Lu2S2Te [P-3m1] by PBEsol → mean electron mass 0.36 m_e
ordered Mg0.6Zn0.4O [C2/m] by MS0 → mean electron mass 0.30 m_e
MgAg2SiS4 [I-42m] by r2SCAN+D3(BJ) → mean electron mass 0.26 m_e
Ti3Si4C7 [R3m] by r²SCAN (remark: doubtful) → mean electron mass 0.80 m_e
Ba2SrIn3Sn3H3 [R3] by SCAN → mean electron mass 0.03 m_e
LiInS2 [Pmn21] by r²SCAN → mean electron mass 0.30 m_e
Cu2Ga2SeTe3 [C2] by PBEsol+D3(BJ) (remark: doubtful: the gap is so narrow that the bands may be inverted) → mean electron mass 0.03 m_e
GaBF4 [I-42m] by r²SCAN → mean electron mass 0.86 m_e
Al2Sn3SiO11 [P1] by HSE06+D3(BJ) → mean electron mass 0.43 m_e
Ag2PbCdCl6 [R3] by r²SCAN → mean electron mass 0.77 m_e
NaSr2AsO [P4/mmm] by HSE12s → mean electron mass 0.24 m_e
KNa2PO3S [Cm] by LDA → mean electron mass 0.41 m_e